Simulation summary

With DFT (PBEsol), we obtain for Ca₂SnTe₃ in Immm a lowest Γ-point phonon frequency excluding acoustic modes (imaginary reported as negative) of 52.73 1/cm.